PBEsol predicts that Zr2PbBaO6 (space group Amm2) has a lattice parameter a of 4.162 Å, a b of 8.366 Å and a unit-cell parameter c of 8.378 Å.